Simulation summary

Ba11As4Se5 [P1] was studied in r2SCAN, where its total magnetic moment per atom equals 0.00 μ_B/atom.